First-principles data

- Ba2SrCaZr4O12 (space group I4/mmm): GGA-PBE (remark: doubtful: the cell and its end members may not have kept one structure) energy of mixing from BaSrZr2O6 and BaCaZr2O6 in the P4/mmm structure 0.375 meV/atom